Computed values

We ran DFT-r2SCAN on a Zn atom (bonded to 4 O; 2.32 Å from the defect) at an O vacancy holding one H (charge -1; as H on metal; the missing O was bonded to 2 In and 2 Zn; nearest metals Zn at 1.9 Å, In at 1.9 Å, Zn at 2.3 Å, In at 2.6 Å and Zn at 3.7 Å) in non-crystalline In–Ga–Zn oxide with [In]:[Ga]:[Zn] = 2:1:3 (remark: not checked against measurements; a learned potential made the glass; it may ionize in a larger cell; metals trap two of the electrons, and in HSE06 such forms are almost never as stable as charge +1; without the cell's charged background, about 0.2 eV higher per unit of positive charge; with the core hole its sign may differ) and found that its initial-state Zn 1s binding-energy shift (relative to its element's mean in the defect-free film) is 0.17 eV and its initial-state Zn 1s binding-energy shift (relative to the same atom without the defect) is 0.23 eV. When a Zn atom (bonded to 4 O; 3.24 Å from the defect) at an O vacancy holding one H (charge +1; as H on metal; the missing O was bonded to 1 In, 1 Ga and 1 Zn; nearest metals Zn at 1.9 Å, In at 2.1 Å, Ga at 2.7 Å, Zn at 3.4 Å and Zn at 3.4 Å) in a-InGaZnO₄ (low density, 5.53 g/cc) is calculated with DFT-r2SCAN (remark: not checked against measurements; a learned potential made the glass; includes a lasting rearrangement of the glass; without the cell's charged background, about 0.2 eV higher per unit of positive charge; with the core hole its sign may differ), the initial-state Zn 1s binding-energy shift (relative to its element's mean in the defect-free film) is 0.26 eV and the initial-state Zn 1s binding-energy shift (relative to the same atom without the defect) is 0.13 eV. We ran DFT-r2SCAN on a Zn atom (bonded to 4 O; 2.57 Å from the defect) at an O vacancy holding two H (charge +2; as one H on metal and a hydroxyl; the missing O was bonded to 2 Ga and 1 Zn; nearest metals Ga at 1.8 Å, Ga at 1.9 Å, Zn at 2.3 Å, Zn at 2.7 Å and Zn at 3.6 Å) in amorphous Ga-Zn oxide (Ga:Zn = 1:2) (remark: not checked against measurements; a learned potential made the glass; without the cell's charged background, about 0.2 eV higher per unit of positive charge; with the core hole its sign may differ) and found that its initial-state Zn 1s binding-energy shift (relative to its element's mean in the defect-free film) is 0.07 eV and its initial-state Zn 1s binding-energy shift (relative to the same atom without the defect) is 0.58 eV. We ran DFT-r2SCAN on a Zn atom (bonded to 4 O; 3.24 Å from the defect) at an O vacancy holding one H (charge +1; as H on metal; the missing O was bonded to 1 In, 1 Ga and 1 Zn; nearest metals Ga at 1.8 Å, In at 2.0 Å, Zn at 2.8 Å, In at 3.4 Å and Zn at 3.7 Å) in non-crystalline In–Ga–Zn oxide with [In]:[Ga]:[Zn] = 5:1:6 (remark: not checked against measurements; a learned potential made the glass; without the cell's charged background, about 0.2 eV higher per unit of positive charge; with the core hole its sign may differ) and found that its initial-state Zn 1s binding-energy shift (relative to its element's mean in the defect-free film) is -0.03 eV and its initial-state Zn 1s binding-energy shift (relative to the same atom without the defect) is 0.04 eV.